DFT results

At the HSE06 level, Te at the Se position (Te<sub>Se</sub>) (4-fold site) in trigonal Cr<sub>4</sub>Se<sub>8</sub>Ti (P-3m1) (1 in 16) shows a substitution energy E<sub>sub</sub> of 0.63 eV.

At the LDA level, In at the Si position (In<sub>Si</sub>) in tetragonal MgNi<sub>2</sub>Si<sub>2</sub> (I4/mmm) (1 in 10) (remark: doubtful: it includes the strain energy of another functional's geometry) shows a substitution energy E<sub>sub</sub> of 1.45 eV.